Relaxed structures from a DFT study of the aqueous cleavage of the Si-O bond of Si(OSiH3)2F-OSiH3 (a cluster model of SiO2) by acetic acid; 3 further explicit waters

They can include metastable forms and fragments. Learned potentials proposed many of the starting structures.

The reactants' complex (2 C, 1 F, 19 H, 8 O and 4 Si atoms, singlet), relaxed in B3LYP-D4 in a continuum of water:
34
pbc="F F F"
F -1.852 -2.259 2.212
Si -0.965 -1.176 1.417
O 0.298 -0.871 2.348
Si 1.797 -0.292 2.733
O -1.88 0.109 1.16
Si -3.278 0.968 0.969
O -0.547 -1.861 0.007
Si 0.306 -3.149 -0.62
O -0.716 2.191 -0.917
C 0.23 2.112 -0.004
C 0.28 3.279 0.936
O 0.984 1.144 0.092
O 2.546 -0.273 -1.667
O 0.931 -0.647 -3.821
O -1.17 -0.001 -2.209
H 2.757 -0.588 1.649
H 2.213 -1.005 3.964
H 1.727 1.158 3.008
H -3.027 2.358 1.404
H -3.681 0.934 -0.453
H -4.335 0.356 1.808
H 0.137 -3.104 -2.086
H 1.733 -3.012 -0.251
H -0.244 -4.408 -0.067
H -0.811 1.325 -1.455
H 1.28 3.373 1.378
H -0.444 3.087 1.746
H -0.017 4.209 0.432
H 1.94 0.181 -1.039
H 2.895 -1.034 -1.178
H 0.883 -1.585 -4.062
H 1.586 -0.603 -3.079
H -1.106 -0.673 -1.506
H -0.449 -0.242 -2.848

The products' complex (2 C, 1 F, 19 H, 8 O and 4 Si atoms, singlet), relaxed in B3LYP-D4 in a continuum of water:
34
pbc="F F F"
F 1.157 2.985 1.648
Si 0.766 1.506 1.167
O 1.263 1.309 -0.337
Si 1.6 1.904 -1.847
O 1.414 0.473 2.193
Si 2.435 -0.786 2.537
O -0.374 -1.442 0.28
Si -1.25 -2.125 1.504
O -1.497 2.845 -0.259
C -1.813 2.031 0.588
C -3.206 1.602 0.916
O -0.881 1.397 1.333
O 1.844 -2.063 -1.181
O 0.464 -1.285 -3.429
O -1.585 -0.422 -1.839
H 0.387 1.827 -2.686
H 2.046 3.31 -1.72
H 2.68 1.071 -2.417
H 3.126 -0.466 3.804
H 1.639 -2.022 2.687
H 3.411 -0.936 1.434
H -0.714 -3.483 1.762
H -1.145 -1.329 2.749
H -2.678 -2.217 1.107
H -1.653 0.541 -1.91
H -3.317 0.54 0.644
H -3.935 2.207 0.364
H -3.374 1.682 2
H 1.109 -1.859 -0.555
H 2.552 -1.443 -0.95
H 0.256 -2.082 -3.939
H 1.034 -1.598 -2.682
H -0.866 -0.985 -0.462
H -0.898 -0.686 -2.503

An intermediate (2 C, 1 F, 19 H, 8 O and 4 Si atoms, singlet), relaxed in B3LYP-D4 in a continuum of water:
34
pbc="F F F"
F -0.051 2.317 0.888
Si 0.321 0.715 0.31
O 1.879 1.16 0.006
Si 2.746 2.557 0.114
O -0.066 0.07 1.798
Si -0.54 0.839 3.196
O -0.889 0.846 -0.835
Si -1.71 2.169 -1.412
O 0.829 -2.683 -1.625
C 1.009 -1.467 -1.402
C 1.665 -0.597 -2.436
O 0.638 -0.971 -0.265
O -0.194 -2.695 2.142
O -1.097 -3.437 -0.127
O -2.575 -1.436 -0.812
H 2.155 3.623 -0.73
H 4.11 2.251 -0.378
H 2.833 3.029 1.517
H -1.826 1.549 3.012
H -0.722 -0.242 4.194
H 0.502 1.773 3.676
H -0.765 3.224 -1.845
H -2.649 2.708 -0.402
H -2.482 1.687 -2.581
H -0.27 -3.247 -0.716
H 1.074 0.314 -2.603
H 1.782 -1.149 -3.376
H 2.651 -0.281 -2.065
H -0.787 -2.801 2.902
H -0.107 -1.722 2.005
H -1.747 -2.691 -0.395
H -0.787 -3.201 0.827
H -2.972 -1.536 -1.691
H -1.958 -0.674 -0.889

An intermediate (2 C, 1 F, 19 H, 8 O and 4 Si atoms, singlet), relaxed in B3LYP-D4 in a continuum of water:
34
pbc="F F F"
F -0.16 0.989 2.443
Si 0.046 0.593 0.789
O -0.105 2.155 0.308
Si -0.475 3.599 1.014
O -1.258 -0.431 0.795
Si -2.484 -0.652 1.896
O 1.544 -0.059 1.039
Si 2.57 -0.014 2.345
O 0.065 -0.152 -3.197
C -0.372 0.301 -2.072
C -1.668 1.036 -2.102
O 0.313 0.125 -1.033
O 1.932 -2.461 -0.543
O -0.813 -2.806 -0.755
O 2.266 -1.378 -2.974
H -1.793 3.531 1.688
H -0.529 4.605 -0.072
H 0.565 3.989 1.995
H -3.448 -1.57 1.249
H -3.145 0.638 2.197
H -1.975 -1.269 3.142
H 2.02 -0.791 3.479
H 3.836 -0.634 1.891
H 2.82 1.385 2.761
H 0.981 -0.656 -3.105
H -2.21 0.821 -3.03
H -2.273 0.78 -1.224
H -1.446 2.113 -2.052
H 0.98 -2.713 -0.615
H 1.899 -1.633 -0.024
H -1.039 -1.992 -0.261
H -1.211 -3.526 -0.242
H 2.209 -1.844 -2.09
H 2.362 -2.078 -3.639

An intermediate (2 C, 1 F, 19 H, 8 O and 4 Si atoms, singlet), relaxed in B3LYP-D4 in a continuum of water:
34
pbc="F F F"
F -0.019 1.594 -0.321
Si 0.636 0.168 0.097
O 2.145 0.085 0.739
Si 3.683 -0.236 0.22
O -0.335 -1.137 0.063
Si -1.295 -2.1 0.994
O 0.093 0.58 1.873
Si 1.116 0.534 3.222
O -0.511 -0.134 -2.847
C 0.709 -0.201 -2.689
C 1.663 -0.425 -3.829
O 1.3 -0.084 -1.525
O -2.142 1.608 2.229
O -2.921 -0.421 -1.556
O -3.47 1.765 -0.057
H 4.534 -0.219 1.432
H 3.755 -1.57 -0.418
H 4.145 0.806 -0.725
H -2.46 -1.35 1.515
H -1.756 -3.22 0.144
H -0.51 -2.633 2.134
H 0.21 0.831 4.356
H 1.688 -0.816 3.375
H 2.161 1.572 3.138
H -2.014 -0.338 -1.932
H 2.376 0.412 -3.876
H 2.247 -1.339 -3.637
H 1.126 -0.515 -4.78
H -0.873 1.006 2.013
H -2.677 1.044 2.809
H -3.507 -0.455 -2.326
H -3.187 2.54 -0.567
H -3.26 0.983 -0.633
H -2.647 1.664 1.364

A reactant or product on its own (2 C, 1 F, 9 H, 4 O and 3 Si atoms, singlet), relaxed in B3LYP-D4 in a continuum of water:
19
pbc="F F F"
C -2.444 -1.659 0.9
C -1.268 -0.827 0.51
O -0.755 0.052 1.178
O -0.774 -1.13 -0.712
Si 0.537 -0.326 -1.36
F 0.715 -1.034 -2.777
O 0.205 1.216 -1.614
Si -0.211 2.708 -1.015
O 1.859 -0.583 -0.502
Si 2.654 -0.552 0.955
H -2.155 -2.721 0.886
H -3.241 -1.526 0.152
H -2.802 -1.373 1.896
H 0.046 3.69 -2.09
H -1.646 2.698 -0.656
H 0.619 3.008 0.171
H 4.069 -0.878 0.68
H 2.055 -1.563 1.853
H 2.539 0.8 1.545
